DFT results

MgO2 (Pa-3), Ni substituting for Mg, 1 in 16 by DFT (PBEsol) => substitution energy 4.1 eV
Ta₂Mo₃S₁₀ (Cm) by r2SCAN+D3(BJ) => lattice constant a 23.90 Å, unit-cell parameter b 3.245 Å, unit cell dimension c 7.092 Å, density 5.860 g/cc, nearest-neighbor distance averaged over all atoms 2.413 Å, lattice parameter β (conventional cell) 91.46 degrees
actinium oxychloride (AcOCl) (P4/nmm), neutral Cl vacancy (V(Cl)), supercell of 24 atoms by r2SCAN-L => total spin magnetic moment of the cell 1 μB, largest atomic spin magnetic moment 0.026 μB
AuCu₃Sn₂Bi₂ (P3m1) by DFT (PBEsol) => atomic volume 21 Å³ per atom
SnGe₂Si₃N₈ (R3̄m), substitutional P on the N site (P(N)) (next to 1 Ge and 3 Si), on 1 of 16 sublattice sites by N12-SX => calculated largest spacing between adjacent energy levels near the Fermi level 1.783 eV, calculated E_LUMO − E_HOMO 1.783 eV
MgZn₄S₄Te (R3m) by OFR2 => direction-averaged hole mass m_h (harmonic mean) 0.322 mₑ
manganese fluorotitanate (MnTiF₆) (Fm3̄m), (001) slab, thickness t = 4.0 Å by r2SCAN+rVV10 => E_vac − E_CBM 5.0 eV
Mg₁₄AgIn (P4/mmm), neutral Mg vacancy (V(Mg)) (site 3 of 5), 32-site supercell, all Δμ = 0 relative to the elemental phases by optPBE-vdW => E_form 0.6 eV
Sc₃RuCo₂Sn₃ (P6̄2m), (101̄0) slab, thickness t = 12.8 Å by vdW-DF2 => electron work function 3.7 eV
Ca₄Cu₃Al (Pmm2), substitutional Pt on the Cu site (Pt(Cu)) (site 1 of 3), on 1 of 12 sublattice sites by hybrid DFT (HSE06) => substitution energy -2.0 eV
Ti₃SnC (C2/m) by optB88-vdW => density of states within about 0.4 eV of the Fermi energy 0.998 states/eV per atom
Cr₂MnZnF₈ (C2/m) by DFT (r2SCAN) (remark: not the ground state) => electron effective mass m* 0.69 mₑ